[r2SCAN+rVV10] TlBC4N4 (I41/a): shear elastic modulus = 9 GPa, elastic modulus (E) = 22 GPa
[r2SCAN] Hf2Sb3Te (110) (Pnnm), slab: large: r²SCAN ΔE_ads(F) = -1.991 eV
[r2SCAN] rock salt ZrP: magnetic moment per atom = 0.00 μB per atom
[r2SCAN] titanium zinc oxide (Ti4Zn2O) (C2/m), (31-1) slab: surface energy γ = 1.75 J/m^2
[r2SCAN] BaPt (P63/mmc), (10-10) surface: work function Φ = 1.79 eV
[PBEsol] thulium titanium tantalum carbide (Tm7TiTa8C16) (P-1) (remark: 4f moments left out): magnetic moment per atom = 0.00 μB per atom
[r2SCAN+rVV10] Hg3Cd8RuTe12 (P1): magnetic moment per atom = 0.08 μB per atom
[r2SCAN] YBi7Zn16V8O48 (P1): magnetic moment per atom = 0.00 μB per atom
[r2SCAN] HfTiIr (Imma), (101) surface: surface energy γ = 2.45 J/m^2
[r2SCAN+rVV10] La6Ir2O (P21/c): bulk modulus B = 56 GPa
[r2SCAN+rVV10] Cd2Sn2Sb3P (C2): theoretical direct gap Eg^dir = 0.08 eV
[r2SCAN] layered double perovskite La2CuSnO6: heat of formation = -2.61 eV/atom